cubic Mg2Ge(110)/cubic InAs(110)
functional: r2SCAN+rVV10
work of separation: 1.57 J/m²
shortest distance across: 2.65 Å
interface dipole: -0.345 eV

tetragonal AuI(001)/orthorhombic SrCaGe(100)
functional: r2SCAN+rVV10
work of separation: 1.12 J/m²
shortest distance across: 2.79 Å
interface dipole: 2.76 eV